First-principles data

| crystal | space group | case | functional | surface energy γ [J m⁻²] |
|---|---|---|---|---|
| ErSnGe | Cmcm | (001) surface, 4.0 Å film | DFT-PBEsol | 0.83 |